Computed values

clean Si(001)-(2×1) surface, ε_xx = ε_yy = −3.0%, reaction GeH4(g) → GeH3* + H* (dissociative adsorption) at the two atoms of one dimer (bare Si and bare Si), 2.22 nm² cell
functional: transition-state theory on r2SCAN+rVV10
remark: this method missed its lab check on barriers
common logarithm of the rate constant in s⁻¹ for the adsorbed reactant to cross the barrier at 800 °C: 10.4
common logarithm of the rate constant in s⁻¹ for the adsorbed reactant to cross the barrier at 1000 °C: 10.6

amorphous SiO2 with a surface OH concentration of 4.1 per nm², reaction O-H* + O-MoCl4* → (O)2MoCl3* + HCl (later ligand exchange; following O-H* + MoCl5 → O-MoCl4* + HCl; the grafted Mo is bonded to one O and one OH of the surface), 1.45 nm² cell
functional: transition-state theory on HSE06-D3(BJ)//r2SCAN+rVV10
remark: r2SCAN+rVV10 missed its lab check on barriers; a higher saddle may lie on the way; one patch of a glass that a learned potential made; the products lie above the transition state
log10 of the rate constant in s⁻¹ at 100 °C: 5.5
log10 of the rate constant in s⁻¹ at 200 °C: 6.9
log10 of the rate constant in s⁻¹ at 300 °C: 7.8
log10 of the rate constant in s⁻¹ at 400 °C: 8.4